Simulation summary

[LDA on r2SCAN+rVV10 geometries] isolated slab with 12 metal-atom layers built from bulk ferroelectric Pca21 ZrO2 in the (011) orientation, polar axis c, bare, faces named by its polarization as cut (remark: not checked against measurements; the film left that phase as it relaxed, and what it became depends on the search): surface excess energy per unit area relative to the parent crystal, averaged over both sides = 1.541 J/m^2, ΔE_tot w.r.t. the bulk P21/c phase = 343.4 meV per cation, vacuum level step across the film (positive-polarization side minus negative-polarization side) = -0.01 eV
[one-shot HSE06 on r2SCAN+rVV10 orbitals and geometries] isolated HfO2(111) slab of 5 cation planes built from the cubic P-43m phase, with 2 × (O replaced by 2 F) on each face per 44 Å² cell (remark: not checked against measurements; the film left that phase as it relaxed, and what it became depends on the search): slab excess energy over the bulk crystal and isolated HF and H2O at 0 K, divided by the combined area of both faces = -0.588 J/m^2, ΔE vs. bulk m-phase (P21/c) and free HF and H2O at 0 K = 21.9 meV per cation